Computed values

## Cl2 Rb1(100) surface in I4/mmm, #139, 11.2-Å-thick slab
r²SCAN results
theoretical direct band gap: 1.671 eV